Computed values

When an O atom (bonded to 1 In, 1 Ga and 2 Zn; 2.79 Å from the defect) at an O vacancy holding one H (charge +1; as H on metal; the missing O was bonded to 1 In, 1 Ga and 1 Zn; nearest metals Zn at 1.9 Å, In at 2.2 Å, Zn at 2.7 Å, Ga at 2.9 Å and In at 3.2 Å) in low-density amorphous structure of InGaZnO4 at 5.24 grams per cubic centimetre is calculated with DFT (r2SCAN) (remark: not checked against measurements; a learned potential made the glass; without the cell's charged background, about 0.2 eV higher per unit of positive charge; with the core hole its sign may differ), the O 1s binding energy shift in the initial-state approximation, relative to the O mean in the pristine film is 0.60 eV and the O 1s binding energy shift in the initial-state approximation, relative to the same atom without the defect is 0.10 eV.